rev-vdW-DF2 + harmonic transition-state theory run on inward diffusion of Cl at the Ni/Si-terminated NiSi(111) surface, axes b < a < c, 1.3 Cl atoms/nm², from its most stable site on the surface to that 2.15 to 4.3 Å deep (remark: not checked against measurements; a whole plane shifted sideways, so it may depend on the slab's size; rough, as the saddle is mainly a motion of other atoms; the saddle leads to a state with a displaced host atom) finished: log10 of the rate constant in s⁻¹ (200 °C) = -61.4, log10 of the rate constant in s⁻¹ (300 °C) = -48.6, log10 of the rate constant in s⁻¹ (400 °C) = -39.6
PBEsol ΔSCF on r2SCAN+rVV10 geometries run on monoclinic HfO2(-111) fluorinated to 18.3 F atoms/nm², surface F atom (bonded to Hf; 0.5 Å below the adsorbate-free surface's top heavy atom) beside intact adsorbed MoF6, adsorbate coverage of 0.76 per nm² (remark: its lab check passed, but had no case like this; the surface is metastable, as it has a lower form; a bond of the surface opens) finished: core-level F 1s binding energy (from the vacuum level of the adsorbate-free surface, calibrated to one measured line) = 691.09 eV
DD-r2SCAN run on diamond cubic Si (space group Fd-3m), Bi_Si-Ga_Si pair, lowest-energy structure taken separately for each charge finished: lowest principal value of the elastic dipole (positive if it expands the crystal) (charge 0) = 10.7 eV, middle principal value of the elastic dipole (positive if it expands the crystal) (charge 0) = 11.0 eV, highest principal value of the elastic dipole (positive if it expands the crystal) (charge 0) = 11.0 eV
DD-PBE0 on HSE06 geometries run on h-BN, N_B-V_B pair, q = +1, S = 1, approximately C2v symmetry, experimental lattice finished: net spin on all the B atoms = 0.27 electrons, net spin on all the N atoms = 1.73 electrons
harmonic transition-state theory on r2SCAN+rVV10//rev-vdW-DF2 run on reaction Mo(CH2CHCH2)Cp(CO)2* + H* → Mo(CH2CHCH2)(CO)2* + CpH* on Mo(111) (remark: the same calculation in rev-vdW-DF2 missed its lab check on barriers; the path may rise further; the barrier may be far too high, as the path may not begin at the reactant's lowest pose; only an estimate, as no saddle converged) finished: log10 of the forward rate constant in s⁻¹ (200 °C, per site at unit coverages) = -7.8, log10 of the forward rate constant in s⁻¹ (300 °C, per site at unit coverages) = -4.1, log10 of the forward rate constant in s⁻¹ (400 °C, per site at unit coverages) = -1.5, log10 of the backward rate constant in s⁻¹ (300 °C, per site at unit coverages) = -6.6
PBEsol run on SiO2(101) (α-cristobalite, 4.9 single silanols/nm²), band of the Si-O stretch of O bonded to Mo and Si (one mode per cell) at the reacting site after the step O-MoOCl3* + H2O → O-MoOCl2(OH)* + HCl (earlier: MoOCl4 binds at O-H and loses Cl as HCl), cell covering 1.6 square nanometres (remark: such values missed their lab check in r2SCAN+rVV10; the product may have lower forms) finished: harmonic wavenumber = 987 cm-1
PBE0-D3(BJ)/SMD//B3LYP-D4 run on Ti-N bond-breaking reaction in wet etching of an oxidized titanium nitride surface (modeled as the cluster Ti(OH)3-NHTi(OH)3) by aqueous H2PO4⁻, 3 additional explicit water molecules, 1 M etchant, pathway in which the metal first binds the incoming group (remark: this method missed its lab check; includes the metal's uptake of water; the metal may hold too few waters; forms with a further bridge, which can be much lower, were left out) finished: Gibbs energy of the reactant complex relative to the separated reactants (25 °C) = -24.4 kJ/mol, Gibbs energy of the first transition state relative to the separated reactants (Ti-O forms, 25 °C) = -6.0 kJ/mol, Gibbs energy of the first intermediate relative to the separated reactants (with the bond whole and a new group other than water on the metal, 25 °C) = -63.8 kJ/mol, Gibbs energy of the second transition state relative to the separated reactants (Ti-O forms, 25 °C) = -40.6 kJ/mol, Gibbs energy of the second intermediate relative to the separated reactants (with the bond whole and a new group other than water on the metal, 25 °C) = -53.6 kJ/mol, Gibbs energy of the third transition state relative to the separated reactants (Ti-N breaks, 25 °C) = -40.1 kJ/mol
HSE06 run on hexagonal GaN, As_N-Mn_Ga pair, charge +2, spin 1, about C3v symmetry, nucleus: Ga with 4 N at 1.91 to 2.01 Å, 2.91 Å from the atom with the most spin, mean of 3 alike (remark: the isotropic part lacks core polarization) finished: isotropic ⁶⁹Ga hyperfine coupling a = 30.4 MHz, axial ⁶⁹Ga hyperfine coupling b (A∥ = a + 2b) = 2.26 MHz
r2SCAN run on Mo3Al (space group Pm-3n), Os on Al's site, rich limits set by the pure elements or spontaneous vacancies, ignoring other compounds (remark: not checked against measurements) finished: solution energy (Mo-rich, Os from bulk Os) = 0.63 eV, solution energy (Al-rich, Os from bulk Os) = 1.65 eV
r2SCAN run on amorphous In-Ga oxide (In:Ga = 1:1), O atom (bonded to 2 In and 1 Ga; 2.97 Å from the defect) at an O vacancy with one H 2.4 Å away (charge -1; as H on metal; the missing O was bonded to 1 In and 2 Ga; the metals nearest to the vacant site are Ga at 1.3 Å, In at 1.9 Å, Ga at 2.2 Å, Ga at 3.6 Å and In at 3.6 Å) (remark: not checked against measurements; a learned potential made the glass; metals trap two of the electrons, and in HSE06 such forms are almost never as stable as charge +1; without the cell's charged background, about 0.2 eV higher per unit of positive charge; with the core hole its sign may differ) finished: initial-state O 1s binding-energy shift (relative to its element's mean in the defect-free film) = -0.44 eV, initial-state O 1s binding-energy shift (relative to the same atom without the defect) = 0.04 eV
RPBE on r2SCAN geometries run on Os (space group P6_3/mmc), Nb_Os center (remark: not checked against measurements) finished: solution energy (against bulk Nb) = -0.53 eV
r2SCAN ΔSCF on r2SCAN+rVV10 geometries run on Si0.5Ge0.5(100) with Si–OH and Ge–H on every dimer, alternating sides along the dimer row, C atom (in C5H2F6O2; bonded to O and 2 C) of reacted hexafluoroacetylacetone (enol) (inserted into a surface Ge-Si bond), adsorbate coverage of 0.82 per nm² (remark: not checked against measurements; one random arrangement of the alloy; other products may be lower; less sure, as electrons probably drifted into a level that the hole pulls down) finished: core-level C 1s binding-energy shift (relative to C bonded to O and 2 C in gaseous Hhfac, 1.31, 1.36 and 1.52 Å from its heavy neighbours) = -3.25 eV, final-state (screening) part of the C 1s shift (relative to C bonded to O and 2 C in gaseous Hhfac, 1.31, 1.36 and 1.52 Å from its heavy neighbours) = -1.61 eV
HSE06 run on monoclinic Ga2O3, P_O center, O site in a shell of 3 Ga, mean radius 1.91 Å, charge states +3 and +2 with net moments of 0 μB and 1 μB respectively, the +3 state being metastable (remark: it has rearranged away from the named sites; one charge is never the lowest (negative U); from an extrapolated curve; such values missed their lab check) finished: relaxation energy (charge +2, from the geometry of charge +3) = 1.94 eV, Huang Rhys factor (charge +2, from the geometry of charge +3) = 51
r2SCAN+rVV10 with HSE06 band edges run on CdMg3Te4 (space group P-43m), Pt_i center, alloy with ordered site occupancies (remark: a lower state may be missing; spin-orbit coupling matters here, and is left out; less sure for a partly filled d or f shell; a charge may not be stable; the host's gap may be too narrow) finished: transition level above valence band (+2/+1) = 0.07 eV, transition level below conduction band (+2/+1) = 2.69 eV, transition level above valence band (0/-1) = 2.65 eV, transition level below conduction band (0/-1) = 0.10 eV, transition level above valence band (-1/-2) = 2.67 eV, transition level below conduction band (-1/-2) = 0.09 eV
r2SCAN+rVV10//rev-vdW-DF2 run on CH3C(CH2)NC(CH2)NC(CH2)CH3* → CH3C(CH)NC(CH2)NC(CH2)CH3* + H* on Al/Cu-terminated η2-CuAl(001) (axes b < c < a) (remark: the same calculation in rev-vdW-DF2 missed its lab check) finished: activation barrier from the adsorbed reactant = 1.25 eV
B3LYP-D4/C-PCM with no outer waters run on aqueous [Bi(C3H4N2)2(H2O)6]³⁺, dodecahedral, singlet, ligand bound by 2 ring N, protonated at ring N ×2; ligand, in any protonation state: imidazole finished: O-H bond length of the most positive H = 0.972 Å, zero-point energy = 763.0 kJ/mol, coordination number of Bi = 8
PBEsol run on Pca2₁ ZrO2 with 6.25% Nd on cation sites, compensated by vacancies on 1.56% of O sites, (111) epitaxial film, biaxial strain of -2%, alloy modelled by one Zr30Nd2O63 SQS, spatially uniform switching via a tetragonal structure (remark: not checked against measurements) finished: switching barrier = 40.5 meV per formula unit, energy of the reversed state relative to the start, with the dopants left in place = 32.6 meV per formula unit, spontaneous polarization (half the charge switched along c) = 47.0 μC/cm²
r2SCAN on HSE06 geometries run on 4H-SiC (space group P63mc), Mg on Si's site next to Ti on Si's site, 4H polytype, charge -1, spin 1/2, on the quasi-cubic site of Si and the quasi-cubic site of Si, about C1 symmetry, nucleus: C with 3 Si at 1.85 to 1.87 Å and 1 Mg at 2.18 Å, with the most spin finished: net spin on the atom (in its Voronoi cell) = 0.514 electrons
r2SCAN + a Boltzmann size-effect model run on YCoSi2 (space group Cmcm), (101) top surface, current along [10-1], single crystal with fully diffuse surfaces (remark: not checked against measurements; its bulk resistivity comes from a calculation that missed its lab check) finished: thin-film resistivity at 295 K (5 nm thick) = 28.3 μΩ cm, thin-film resistivity at 295 K (10 nm thick) = 23.0 μΩ cm, thin-film resistivity at 295 K (20 nm thick) = 20.3 μΩ cm
ωB97M-V//ωB97X-D3(BJ) run on the gas-phase protolysis ReF6 + (CH3)2NNH2 → Re(CH3N(CH3)NH)F5 + HF (remark: this method missed its lab check on activation energies; strong spin-orbit coupling is left out) finished: activation enthalpy at 298 K (from separated reactants, doublet path) = -24.4 kJ/mol
ωB97X-D3(BJ) run on the transition state of the gas-phase reaction HfCpCl3 + cyclo[OSiH2OSiH2OSiH2OSiH2] → Hf(OSiH2OSiH2OSiH2OSiH2(cyclo[CHCHCHCHCH]))Cl3, singlet path; second reactant: a molecular model of a siloxane ring of four Si; surface modeled: silica (remark: another of the model's groups binds in the highest saddle, which may lie too low) finished: Si-O Mayer bond order (breaking bond) = 0.87
harmonic transition-state theory on RPBE//rev-vdW-DF2 run on the reaction Mo((CH3)3CN)(N(CH3)2)2* → Mo((CH3)3CN)(N(CH3)2)* + N(CH3)2* on Si-terminated Mo5Si3(110) (remark: the barrier may be too low, as DFT didn't follow the whole path) finished: log10 of the forward rate constant in s⁻¹ (200 °C) = 13.0, log10 of the forward rate constant in s⁻¹ (300 °C) = 13.1, log10 of the forward rate constant in s⁻¹ (400 °C) = 13.1
rev-vdW-DF2 run on bare Ru(0001), band of the in-plane vibration of H bonded to three Ru (the higher in wavenumber of 2 such; 6 modes per cell) at the reacting site after the step SiH2* → SiH* + H* (earlier: SiH4 dissociates at its bond to H, then the fragment gives H to the face), 1.0 nm² cell (remark: not checked against measurements; one H had left the Si atom beforehand, which the equation doesn't show; the product may have lower forms) finished: infrared intensity (per cell, field normal to the surface) = 0.6 km/mol
r2SCAN run on Si replacing Ti at the Σ5 [001] tilt boundary with symmetric (310) boundary planes in NaCl-structure TiN, substitutional at the most open Ti site, one solute per 0.57 nm² (remark: not checked against measurements) finished: segregation energy from a substitutional site in bulk TiN (negative if bound) = -0.19 eV